Computed values

PBE predicts that SiBCP [P3m1, No. 156] has a total magnetic moment per atom of 0.00 μB per atom. r2SCAN predicts that TlPF6 [Fm-3m] has an E_form of -2.66 eV atom⁻¹.